Simulation summary

When cotunnite-type SrH2 in Pnma is calculated with PBE0, the calculated band gap is 4.86 eV.
When galaxite (MnAl2O4) is calculated with optB86b-vdW, the lattice constant a is 8.227 Å. As measured, it has a = 8.241 Å (spinel).